{"formula": "CaRh6As4", "sg": "P-6m2", "case": "Si substituting for As (9-fold site), 1 in 12", "xc": "MS0", "average DOS within approximately ±0.4 eV of the Fermi level [states/eV per atom]": 0.438}
{"formula": "tetragonal ScHfRhZn", "sg": "P4mm, #99", "case": "In at the Zn position, site fraction 1/8", "xc": "DFT-HSE06", "remark": "doubtful: the cells may differ in a second way, such as a distortion that only some of them made, so their differences needn't come from the stated change", "average DOS within approximately ±0.4 eV of the Fermi level [states/eV per atom]": 0.441}
{"formula": "hexagonal Ba2Sr3In5Sn", "sg": "P-6m2, #187", "xc": "N12", "average DOS within approximately ±0.4 eV of the Fermi level [states/eV per atom]": 0.494}
{"formula": "rhombohedral TaNb2Co9", "sg": "R-3m, #166", "xc": "DFT-PBEsol", "average DOS within approximately ±0.4 eV of the Fermi level [states/eV per atom]": 1.094, "polycrystalline shear modulus in the Voigt-Reuss-Hill approximation [GPa]": 138.4, "VRH-averaged elastic modulus E [GPa]": 354.3, "elastic stiffness c11 [GPa]": 462.6, "elastic stiffness c12 [GPa]": 179.8, "elastic stiffness c13 [GPa]": 156.9}
{"formula": "rhombohedral NiAg2Cu5", "sg": "R3m, #160", "case": "Li at the Cu position (site 2 of 5), 20% Li-doped", "xc": "r2SCAN+rVV10", "average DOS within approximately ±0.4 eV of the Fermi level [states/eV per atom]": 0.409, "electron spin polarization in an energy window around EF [%]": -22.73, "net spin magnetic moment per cell [μB]": 0.294, "maximum atom-resolved spin moment [μB]": 0.388}
{"formula": "monoclinic TiAu9", "sg": "C2/m, #12", "xc": "DFT-HSE06", "average DOS within approximately ±0.4 eV of the Fermi level [states/eV per atom]": 0.336}
{"formula": "tetragonal CaYPd5Si2", "sg": "P4/mmm, #123", "xc": "DFT-HSE06", "average DOS within approximately ±0.4 eV of the Fermi level [states/eV per atom]": 0.377}
{"formula": "rhombohedral Sc3MnS6", "sg": "R3, #146", "case": "Hf at the Sc position (site 1 of 3), site fraction 1/9", "xc": "r2SCAN+rVV10", "remark": "doubtful: the average over energy may be far from the value at the Fermi level itself, and can even change the other way", "average DOS within approximately ±0.4 eV of the Fermi level [states/eV per atom]": 0.228}
{"formula": "PtPd4Ag4", "sg": "I4/mmm", "xc": "DFT-PBEsol", "average DOS within approximately ±0.4 eV of the Fermi level [states/eV per atom]": 0.684}
{"formula": "monoclinic La4AlSbSe2", "sg": "P2/m, #10", "xc": "DFT-r2SCAN", "average DOS within approximately ±0.4 eV of the Fermi level [states/eV per atom]": 0.503}
{"formula": "tetragonal Hf2FeIr2CoGa2", "sg": "P-4m2, #115", "case": "Al at the Ga position, 25% Al-doped", "xc": "vdW-DF", "average DOS within approximately ±0.4 eV of the Fermi level [states/eV per atom]": 0.391, "electron spin polarization in an energy window around EF [%]": 1.25, "net spin magnetic moment per cell [μB]": 1.683, "maximum atom-resolved spin moment [μB]": 0.948}
{"formula": "tetragonal Ti2TaNi", "sg": "P4/mmm, #123", "xc": "DFT-PBEsol", "remark": "doubtful: it relaxed to a cell whose proportions differ from the given one's by over 8%", "average DOS within approximately ±0.4 eV of the Fermi level [states/eV per atom]": 1.016}
{"formula": "hexagonal MgCu6Al", "sg": "P-6m2, #187", "case": "neutral antisite Mg on the Cu sublattice (site 1 of 2), calculated in a cell of 24 atoms", "xc": "rev-vdW-DF2", "average DOS within approximately ±0.4 eV of the Fermi level [states/eV per atom]": 0.300}
{"formula": "cubic Pd2AgTe4", "sg": "Fd-3m, #227", "case": "Na at the Ag position, site fraction 1/8", "xc": "SG4", "average DOS within approximately ±0.4 eV of the Fermi level [states/eV per atom]": 0.573}
{"formula": "trigonal Zr10Ga6C", "sg": "P-31m, #162", "case": "neutral Zr monovacancy (site 2 of 3), calculated in a cell of 34 atoms", "xc": "r2SCAN+SOC", "average DOS within approximately ±0.4 eV of the Fermi level [states/eV per atom]": 0.763}
{"formula": "orthorhombic LaNi2In", "sg": "Pmma, #51", "case": "Ga at the In position, site fraction 1/8", "xc": "DFT-PBEsol", "average DOS within approximately ±0.4 eV of the Fermi level [states/eV per atom]": 0.663}